{"compound": "BiLaNa₂S₃Se", "space_group": "Pm", "method": "hybrid DFT (HSE06)", "remark": "doubtful: it includes the strain energy of another functional's geometry", "Na₂LaBiS₄–Na₂LaBiSe₄ mixing energy (P2/m endmembers as reference) [meV atom⁻¹]": 10.29}